* monoclinic Hf₂Ti₂Si₃ (hafnium titanium silicide) [C2/m]: MACE-MPA-0 (machine-learned potential) (remark: without LO-TO splitting) highest Γ-point phonon frequency 297 cm⁻¹
* monoclinic Nb-Ir-Al compound Nb₂IrAl₅ [C2/m]: PBEsol (remark: without LO-TO splitting) highest Γ-point phonon frequency 381 cm⁻¹
* orthorhombic Cr-Pt compound CrPt₂ [Immm]: PBEsol (remark: not the ground state; doubtful; without LO-TO splitting) highest Γ-point phonon frequency 208 cm⁻¹
* trigonal Ga₃B₅N₇P [P3m1]: SevenNet-0 (machine-learned potential) (remark: without LO-TO splitting) highest Γ-point phonon frequency 1171 cm⁻¹
* orthorhombic Ca-Rh-Al compound Ca₄RhAl₃ [Pmm2]: SevenNet-l3i5 (machine-learned potential) (remark: without LO-TO splitting) highest Γ-point phonon frequency 324 cm⁻¹
* orthorhombic Ba-Ir-Au-In compound Ba₂IrAuIn₄ [Amm2]: PET-OMat-S (machine-learned potential) (remark: without LO-TO splitting) highest Γ-point phonon frequency 138 cm⁻¹
* cubic BiAuF₆ (bismuth gold fluoride) [Fm3̄m]: MACE-MPA-0 (machine-learned potential) (remark: without LO-TO splitting) highest Γ-point phonon frequency 459 cm⁻¹
* C4H12F4O2Se2Sn2 [P-1], at 0.5 GPa: PET-OMat-S+D3(BJ) (machine-learned potential) (remark: without LO-TO splitting) highest Γ-point phonon frequency 3109 cm⁻¹